When Rb2SnGeSbBi (Cm) is calculated with HISS, the volume is 37.2 Å³/atom.
When BaLa3Pd (Pm-3m) is calculated with GGA-PBEsol, the volume is 39.0 Å³/atom.
We ran SevenNet-0 (machine-learned potential) on Nb3VZn2C2 (P3m1) and found that its shear modulus (Hill average) is 50.31 GPa, its Young's modulus (Hill average) is 135.8 GPa, its elastic constant C11 is 222.7 GPa, its elastic constant C12 is 121.9 GPa, its elastic constant C13 is 118.1 GPa and its elastic constant C33 is 199.6 GPa.
We ran GGA-PBEsol on MgGa2PbN4 (Pmm2) (remark: without LO-TO splitting) and found that its highest zone-center phonon is 649 cm-1.
We ran PET-MAD-S 1.6+D3(BJ) (machine-learned potential) on SbBiTeSe2 (Cm) and found that its volume is 30.2 Å³/atom.
When BiSeO (I4/mmm) (uniaxial [001] strain of +1%) is calculated with GGA-PBEsol (remark: without LO-TO splitting), the highest zone-center phonon is 388 cm-1.
We ran vdW-DF2 on GaAl3PAs3 (Cm) (-0.5% biaxial strain in the (010) plane) and found that its energy relative to the unstrained cell is 0.527 meV/atom and its mean in-plane stress, positive in tension is -0.686 GPa.
When Ga2SbSe4 (I4/m) is calculated with PET-OMAD-S (machine-learned potential), the shear modulus (Hill average) is 19.27 GPa, the Young's modulus (Hill average) is 45.16 GPa, the elastic constant C11 is 51.68 GPa, the elastic constant C12 is -2.11 GPa, the elastic constant C13 is 8.88 GPa and the elastic constant C33 is 80.77 GPa.
When stibnite antimony trisulfide is calculated with r²SCAN50, the calculated smallest direct gap is 3.956 eV. Experiment gives it a smallest direct gap of 1.72 eV (single crystal, direct, optical absorption).
We ran r²SCAN+D3(BJ) on monoclinic Cu2SiS3 (Cc) (+3% biaxial strain in the (001) plane, other dimensions held) and found that its mean electronic relative permittivity is 7.774 and its long-wavelength refractive index (mean over directions) is 2.788.
We ran r²SCAN on ZnRuGa (Pmmm) (using the MgRuGa cell parameters) (remark: without LO-TO splitting) and found that its highest zone-center phonon is 293 cm-1.
When Mg2Be3STe4 (R3m) is calculated with r²SCAN, the formation energy is -0.66 eV/atom.